1. RP Ba2TiO4, no external stress: LDA (remark: not checked against measurements) energy relative to 1 perovskite BaTiO3 + 1 rock-salt BaO -357.1 meV per formula unit